| Compound | Symmetry | Case | Theory | Remark | Result |
|---|---|---|---|---|---|
| wurtzite ZnO | P63mc | Na on Zn's site next to S on O's site, charge 0, spin 1/2, about C3v symmetry, nucleus: Zn with 3 O at 1.93 to 1.96 Å and 1 S at 2.28 Å, 2.28 Å from the atom with the most spin, mean of 3 alike | DD-PBE0 on HSE06 geometries | this charge is never the stable one | quadrupole coupling eQVzz/h of ⁶⁷Zn 20.4 MHz; net spin on the atom (in its Voronoi cell) 0.009 electrons |
| wurtzite AlN | P6₃mc, hexagonal | gallium–zinc defect pair (Ga_Al–Zn_Al), charge +1, spin 1, about Cs symmetry, nucleus: Zn with 4 N at 1.92 to 2.15 Å, part of the defect, 2.15 Å from the atom with the most spin | DD-PBE0 on HSE06 geometries | - | quadrupole coupling eQVzz/h of ⁶⁷Zn -42.7 MHz; net spin on the atom (in its Voronoi cell) 0.102 electrons |
| cubic O₃Y₂ | Ia-3, cubic | zinc dopant on an yttrium site (Zn_Y), charge 0, spin 1/2, on the Y site with 6 O at a mean 2.28 Å, about C1 symmetry, nucleus: Zn with 4 O at 2.00 to 2.21 Å, part of the defect, 2.86 Å from the atom with the most spin | DD-PBE0 on HSE06 geometries | a lower, rearranged state exists; the sign means little, as η is near 1 | quadrupole coupling eQVzz/h of ⁶⁷Zn 7.65 MHz |
| alpha-Al2O3 | R-3c | N on O's site next to Zn on Al's site, charge -1, spin 1/2, about C1 symmetry, nucleus: Zn with 5 O at 1.94 to 2.19 Å and 1 N at 2.20 Å, part of the defect, 2.2 Å from the atom with the most spin | PBEsol on HSE06 geometries | - | quadrupole coupling eQVzz/h of ⁶⁷Zn 14.9 MHz; net spin on the atom (in its Voronoi cell) 0.066 electrons |
| wurtzite GaN | P6₃mc, hexagonal | calcium–zinc defect pair (Ca_Ga–Zn_Ga), charge -1, spin 1/2, about Cs symmetry, nucleus: Zn with 4 N at 2.00 to 2.03 Å, part of the defect, 2.03 Å from the atom with the most spin | HSE06 | - | quadrupole coupling eQVzz/h of ⁶⁷Zn 15.5 MHz; field-gradient asymmetry η 0.32; net spin on the atom (in its Voronoi cell) 0.012 electrons; net s spin on the atom (in its PAW sphere) -0.005 electrons; net p spin on the atom (in its PAW sphere) -0.005 electrons; net d spin on the atom (in its PAW sphere) 0.024 electrons |
| bixbyite In₂O₃ | Ia-3, cubic | nitrogen–zinc defect pair (N_O–Zn_In), charge +2, spin 1, on the In site with 6 O at a mean 2.19 Å, about C1 symmetry, nucleus: Zn with 4 O at 1.98 to 2.10 Å and 1 N at 2.21 Å, part of the defect, 2.21 Å from the atom with the most spin | DD-PBE0 on HSE06 geometries | - | quadrupole coupling eQVzz/h of ⁶⁷Zn 40.0 MHz; net spin on the atom (in its Voronoi cell) 0.028 electrons |